Cs2Rb2TeHI (Imm2) by r²SCAN → hole mass (harmonic mean over directions) 1.563 m_e, highest zone-centre vibration of the computed cell 683.8 cm⁻¹, energy of mixing from Cs4TeHI and Rb4TeHI in the I4mm structure 7.525 meV/atom
cubic Ba2SiGeO6 (Fm-3m, cubic) by r²SCAN (remark: doubtful) → hole mass (harmonic mean over directions) 1.017 m_e
tetragonal CsRbTe (P42/mmc, tetragonal) by TASK → hole mass (harmonic mean over directions) 2.360 m_e
cubic Rb3OI (Pm-3m, cubic) by N12 → hole mass (harmonic mean over directions) 1.090 m_e, shear modulus (Hill average) 10.93 GPa, Young's modulus (Hill average) 26.81 GPa, elastic constant C11 33.17 GPa, elastic constant C12 7.89 GPa
rhombohedral Cd4PbS4Se (R3m, rhombohedral) by GGA-PBEsol → hole mass (harmonic mean over directions) 0.386 m_e
rhombohedral MnHfCl6 (R-3, rhombohedral) by GGA-PBEsol (remark: doubtful) → hole mass (harmonic mean over directions) 1.160 m_e
rhombohedral K2BaSnI6 (R3, rhombohedral) by mTASK (remark: doubtful) → hole mass (harmonic mean over directions) 1.487 m_e
Cu2CdZrS2Se2 (Fmm2) by r²SCAN (remark: doubtful) → hole mass (harmonic mean over directions) 1.114 m_e
ScInN2 (P4/nmm) by GGA-PBEsol → hole mass (harmonic mean over directions) 0.486 m_e, shear modulus (Hill average) 122.2 GPa, Young's modulus (Hill average) 303.0 GPa, elastic constant C11 374.7 GPa, elastic constant C12 79.64 GPa
monoclinic Pb2MgSnTe4 (P2/m, monoclinic) by HLE17 → hole mass (harmonic mean over directions) 0.121 m_e
orthorhombic In4S4TeSe (Imm2, orthorhombic) by LDA (remark: doubtful) → hole mass (harmonic mean over directions) 0.568 m_e
ScCd2BiO6 (R3) by LDA → hole mass (harmonic mean over directions) 2.599 m_e
Fr2Cs3RbH6 (Cm) by r²SCAN+D3(BJ)-ATM+SOC (remark: doubtful) → hole mass (harmonic mean over directions) 0.726 m_e
SrSc2S4 (I422) by GGA-PBEsol → hole mass (harmonic mean over directions) 1.164 m_e
monoclinic Ca2Cd3Se4Te (Cm, monoclinic) by optB88-vdW → hole mass (harmonic mean over directions) 0.560 m_e
monoclinic MgSiO3 (C2/m, monoclinic) by LAK → hole mass (harmonic mean over directions) 2.624 m_e
B6NP5 (P3m1) by GGA-PBEsol → hole mass (harmonic mean over directions) 0.347 m_e, shear modulus (Hill average) 139.2 GPa, Young's modulus (Hill average) 332.6 GPa, elastic constant C11 350.2 GPa, elastic constant C12 126.5 GPa
monoclinic ScSb3STe5 (Pm, monoclinic) by LDA → hole mass (harmonic mean over directions) 0.225 m_e
SrSiO3 (P212121) by LDA (remark: doubtful) → hole mass (harmonic mean over directions) 3.751 m_e
orthorhombic PbZnS2 (Pmn21, orthorhombic) by GLLB-SC → hole mass (harmonic mean over directions) 0.389 m_e
triclinic Cs2Bi2O5 (P1, triclinic) by AM05 (remark: doubtful) → hole mass (harmonic mean over directions) 2.073 m_e
triclinic LiAgSc2Se3Te (P1, triclinic) by N12 (remark: doubtful) → hole mass (harmonic mean over directions) 2.611 m_e
monoclinic Mg2Cd3Se2S3 (Cm, monoclinic) by r²SCAN → hole mass (harmonic mean over directions) 0.505 m_e, shear modulus (Hill average) 17.53 GPa, Young's modulus (Hill average) 47.62 GPa, highest zone-centre vibration of the computed cell 341.4 cm⁻¹, energy of mixing from Mg2Cd3Se5 and Mg2Cd3S5 in the Cm structure 3.222 meV/atom, Poisson's ratio (Hill average) 0.358
tetragonal CsNaPdH2 (I4mm, tetragonal) by mBJ → hole mass (harmonic mean over directions) 0.921 m_e
triclinic MgIn2Se2S2 (P1, triclinic) by LDA → hole mass (harmonic mean over directions) 0.346 m_e, energy of mixing from MgIn2Se4 and MgIn2S4 in the I-4 structure 2.372 meV/atom
rhombohedral RbAcSeTe (R3m, rhombohedral) by r²SCAN → hole mass (harmonic mean over directions) 0.618 m_e
tetragonal Ag3PS4 (I-42m, tetragonal) by r²SCAN+D4+SOC → hole mass (harmonic mean over directions) 0.732 m_e
InSb3STe5 (Cm) by r²SCAN-L (remark: doubtful) → hole mass (harmonic mean over directions) 0.383 m_e
rhombohedral LiScSn2O6 (R3, rhombohedral) by r²SCAN (remark: doubtful) → hole mass (harmonic mean over directions) 3.646 m_e
Cs2GeClBr5 (I4mm) by TASK (remark: doubtful) → hole mass (harmonic mean over directions) 1.743 m_e
Rb4H4TeSSe2 (Cm) by optPBE-vdW → hole mass (harmonic mean over directions) 0.929 m_e
rhombohedral AuRhS2 (R-3m, rhombohedral) by TASK → hole mass (harmonic mean over directions) 0.686 m_e